Calculated properties

r2SCAN predicts that CaAg$_{11}$Zn (space group C2/m) has a theoretical band gap of 0.0 eV.
r2SCAN predicts that HfPd$_{2}$Cu (space group Pmmn) has a field gradient Vzz (Hf) of 10.4 ×10²¹ V/m², a field gradient's asymmetry (Hf) of 0.06, a quadrupole coupling size (Hf) of 845 MHz, a highest NQR line (Hf) of 181 MHz, a field gradient Vzz (Pd) of -3.13 ×10²¹ V/m² and a field gradient's asymmetry (Pd) of 0.50.